First-principles data

According to PET-OMat-S (machine-learned potential), CaFeAs2O6 in R3 (remark: without LO-TO splitting) has a top optical phonon of 695 cm-1.
According to PBEsol+DMFT, orthorhombic Ca2 La1 Pd1 Pt2 Sn3 in Amm2 has a largest lasting moment of a d shell in the paramagnet of 0.013 μB, a largest instantaneous moment of a d shell of 0.706 μB and a mass enhancement of the quasiparticles of 1.002.
At the HSE06 level, tetragonal Ag1 Cu1 Ni8 in P4/m shows a net moment of 0.61 μB/atom.
According to r2SCAN, monoclinic Be2 Pb5 S5 Se2 in Cm has a mean distance from the Be site to its 6 nearest neighbours of 2.569 Å.
According to MACE-MPA-0 (machine-learned potential), stannite Cu2CdSiTe4 has a volume of 29.1 Å³/atom.
According to MACE-MPA-0 (machine-learned potential), rhombohedral Ag4 Se8 Sn3 in R-3m ((11-20) biaxial strain, ε = -2.4%) has a volume of 25.2 Å³/atom.
At the r²SCAN+rVV10 level, orthorhombic Cd2 Cu1 S4 Sn1 in Imm2 shows a density of 5.036 g/cm³, a mean distance to the nearest neighbour of 2.434 Å, a lattice constant a of 6.790 Å, a lattice constant b of 6.836 Å, a lattice constant c of 7.607 Å and a mean distance from the S site to its 4 nearest neighbours of 2.570 Å.
According to SCAN, rhombohedral Ca1 Cl6 Hf1 in R-3 (remark: doubtful: it includes the strain energy of another functional's geometry) has an energy of formation of -2.35 eV/atom.